Computed values

Formula; System; Functional; Remark; Result
S occupying a Sc site at the coincidence-site-lattice Σ3 (112)[1-10] symmetric tilt boundary in L1_2 Al3Sc; substituting on the most open Sc site, one solute atom per 1.64 nm²; r²SCAN; not checked against measurements; segregation energy from a substitutional site in bulk Al3Sc (negative if bound) -1.98 eV
the gas-phase dissociative ionization e⁻ + SnCl4(NH3) → SnCl3(NH3) + Cl⁺ + 2 e⁻; -; r²SCAN-D4//ωB97X-D3(BJ); not checked against measurements; thermochemical threshold energy at 0 K 16.35 eV
gas-phase dissociation LaCp → La + Cp; -; B2GP-PLYP-D3(BJ)//ωB97X-D3(BJ); "not checked against measurements; a ground state's spin is unsure; spin-contaminated; an atom's spin-orbit lowering may be too small"; bond dissociation energy at 0 K 4.29 eV
ZrO2 in the tetragonal P42/nmc structure with Lu replacing 6.25% of the cations, charge-balanced by vacancies on 1.56% of the O sites; clamped to the polar phase's (111) plane at -2% biaxial strain, in its own lowest orientation, one quasi-random Zr30Lu2O63 cell; r²SCAN+rVV10; not checked against measurements; mean optical permittivity 5.03